Calculated properties

Task: estimate the r2SCAN+rVV10 result for MgHgSeS in R3m.
Answer: phonon free energy at 50 K 29 meV atom⁻¹, phonon free energy at 100 K 23 meV atom⁻¹, phonon free energy at 200 K -2 meV atom⁻¹, phonon free energy at 298 K -38 meV atom⁻¹, phonon free energy at 600 K -188 meV atom⁻¹ and phonon free energy at 1000 K -448 meV atom⁻¹

Q: What does DFT (r2SCAN) give for Ba7Pd(BO3)6 in R-3 (evaluated at temperature T = 600 K)?
A: The κL ∥ a (within one 100 nm grain) is 0.81 W/mK, the b-axis lattice thermal conductivity of a single 100 nm grain is 0.81 W/mK and the lattice thermal conductivity along the c axis within a single 100 nm grain is 0.91 W/mK.

Task: estimate the r2SCAN+rVV10 result for Tl2TiCl6 in Fm-3m.
Answer: average on-site force constant of Tl 16 N/m, average on-site force constant of Ti 198 N/m and average on-site force constant of Cl 74 N/m

Task: estimate the DFT (r2SCAN) result for BaLa2PdO5 in P4/mbm.
Answer: average on-site force constant of Ba 66 N/m, average on-site force constant of La 197 N/m, average on-site force constant of Pd 373 N/m and average on-site force constant of O 141 N/m